Within PBEsol+SOC, AuAg in P-3m1, trigonal is found to have a computed band gap of 0.00 eV.
In2Al4Sb3As3 in P3m1 was studied in HSEsol, where its computed band gap equals 0.37 eV.
Within rev-vdW-DF2, Pt3S4Se2 in C2/m, monoclinic (remark: doubtful: the gap is so narrow that the bands may be crossed or inverted) is found to have a computed band gap of 0.11 eV.
LiCa2NTe in P4/mmm was studied in optB86b-vdW, where its computed band gap equals 0.42 eV.
PbAl2S4 in I422, tetragonal was studied in DFT-r2SCAN, where its computed band gap equals 2.61 eV.
Within DFT-HSE06, Mg2PbSiSb4 in I-4, tetragonal is found to have a computed band gap of 0.68 eV.
NbTi5C6 in P-3m1 (+3% uniaxial strain along [0001]) was studied in HISS, where its computed band gap equals 0.00 eV.
Within DFT-PBEsol, BaZnGe in P-6m2, hexagonal is found to have a computed band gap of 0.00 eV.
La3YS6 in P3m1, trigonal (-1.5% biaxial strain in the (11-20) plane, other dimensions held) was studied in rev-vdW-DF2, where its computed band gap equals 2.06 eV.
AgSn in Cmcm was studied in DFT-HSE06, where its computed band gap equals 0.00 eV.
Fe5Ga in Cmmm, orthorhombic (+0.8% biaxial strain in the (001) plane) was studied in DFT (LDA), where its computed band gap equals 0.00 eV.
Within DFT-HSE06, Sc2In2AlN5 in R3m, rhombohedral is found to have a computed band gap of 2.97 eV.
RbNa2Sc3Te6 in Cm, monoclinic was studied in HSE12, where its computed band gap equals 1.83 eV.
CaPdSb2O6 in R3, rhombohedral was studied in DFT (LDA), where its computed band gap equals 0.87 eV.
SrSc2S4 in I422, tetragonal (on the lattice of SrAl2S4) was studied in rev-vdW-DF2, where its computed band gap equals 1.29 eV.
NiPd2Zn in Fm-3m, cubic was studied in DFT-HSE06, where its computed band gap equals 0.00 eV.
tungsten(IV) oxide in R3m, rhombohedral was studied in HSE06+D3(BJ), where its computed band gap equals 1.62 eV.
MgZn3S2Se2 in R-3m, rhombohedral (on the lattice of MgCd3S2Se2) was studied in DFT-r2SCAN (remark: doubtful: the gap is so narrow that the bands may be crossed or inverted), where its computed band gap equals 0.03 eV.
yttrium sulfide fluoride in Pnma, orthorhombic was studied in DFT-r2SCAN, where its computed band gap equals 3.53 eV.
Al2BP2As in I-4m2 (+2% uniaxial strain along [100]) was studied in PBEsol+D3(BJ), where its computed band gap equals 0.42 eV.
Within HSE12s, Hf3TiC2N2 in P4mm, tetragonal is found to have a computed band gap of 0.00 eV.
C11b Cr2Al in I4/mmm, tetragonal (+1% uniaxial strain along [100]) was studied in DFT-HSE06, where its computed band gap equals 0.00 eV.
ScCu2GaO4 in P-3m1, trigonal (+2.25% biaxial strain in the (0001) plane) was studied in DFT-HSE06, where its computed band gap equals 2.29 eV.
Within DFT-HSE06, Zr6PtBiSb in P-6, hexagonal is found to have a computed band gap of 0.00 eV.